DFT results

1. RuNi$_{7}$Ge$_{4}$ in P$\bar{3}$m1, No. 164: r2SCAN density 9.424 g/cm³, mean distance to the nearest neighbour 2.377 Å, lattice constant a 3.988 Å, lattice constant c 10.27 Å, mean distance from the Ru site to its 14 nearest neighbours 2.671 Å